Calculated properties

B2GP-PLYP-D3(BJ)//ωB97X-D3(BJ) gives gaseous RuO2F2 (name: difluorodioxoruthenium) (remark: not checked against measurements; spin-contaminated) an ionisation energy (vertical) of 11.98 eV and an adiabatic ionization energy of 11.14 eV.
ωB97M-V//ωB97X-D3(BJ) gives gaseous PbMe4 (name: tetramethyllead) (remark: not checked against measurements) an ionisation energy (vertical) of 9.08 eV and an adiabatic ionization energy of 8.15 eV.
B2GP-PLYP-D3(BJ)//ωB97X-D3(BJ) gives gaseous WO(NH2)2 (name: diamidooxotungsten) (remark: not checked against measurements) an ionisation energy (vertical) of 7.05 eV, an adiabatic ionization energy of 7.04 eV, an adiabatic electron affinity E<sub>ea</sub> of 0.50 eV and an anion VDE of 1.24 eV.
B2GP-PLYP-D3(BJ)//ωB97X-D3(BJ) predicts that gaseous PdCp(allyl) (name: (allyl)(cyclopentadienyl)palladium) (remark: not checked against measurements) has an ionisation energy (vertical) of 7.11 eV, an adiabatic ionization energy of 6.86 eV, an adiabatic electron affinity (anion optimises to a rearranged structure) of 0.24 eV and a VDE (rearranged anion) of 1.03 eV.
ωB97M-V//ωB97X-D3(BJ) gives gaseous IrCl3Br (name: bromotrichloroiridium) (remark: not checked against measurements; a ground state's spin is unsure) an ionisation energy (vertical) of 10.36 eV, an adiabatic ionization energy of 9.24 eV, a VEA of 4.54 eV and an adiabatic electron affinity E<sub>ea</sub> of 4.79 eV.
r²SCAN-D4//ωB97X-D3(BJ) gives gaseous GaMe2(NH2) (name: amidodimethylgallium) (remark: this method's mean absolute error is over its lab check's limit) an ionisation energy (vertical) of 9.02 eV.
CCSD(T)//ωB97X-D3(BJ) gives gaseous SiH3(OH) (name: silanol) (remark: not checked against measurements) an ionisation energy (vertical) of 11.69 eV and an adiabatic ionization energy of 10.97 eV.
B2GP-PLYP-D3(BJ)//ωB97X-D3(BJ) predicts that gaseous Rh(Me-amd)2 (name: bis(N,N'-dimethylacetamidinato)rhodium) (remark: not checked against measurements) has an ionisation energy (vertical) of 6.29 eV, a VEA of 0.49 eV, an adiabatic electron affinity E<sub>ea</sub> of 0.66 eV and an anion VDE of 0.85 eV.